DFT results

[DFT-PBE] bcc Fe: DOS within ~0.2 eV of EF = 0.929 states/eV per atom, mean Fermi velocity ⟨vF⟩ = 4.221 10⁵ m/s, spin polarisation of the electronic states near the Fermi level = 45.67 %, maximum local spin moment = 2.137 Bohr magnetons; vs experiment: ordered moment 2.2 μB (bcc, for Fe, 0 K, neutron diffraction)